Q: What does r2SCAN give for the point defect Au_Hg (site 1 of 3) in BeHg5Te6 in Cm, #8 (1 in 15)?
A: The theoretical gap between filled and empty levels is 0.000 eV.

Q: What does HSE06 give for Hg8STe7 in Fmm2?
A: The theoretical gap between filled and empty levels is 0.114 eV.